First-principles data

| Formula | Space group | Case | Method | Net spin moment of the cell [μB] | Largest spin moment on one atom [μB] |
|---|---|---|---|---|---|
| Sc3In2Al3N8 | P3m1 | neutral In vacancy (site 2 of 2), supercell of 48 atoms | v2-sregTM | 2.999 | 0.603 |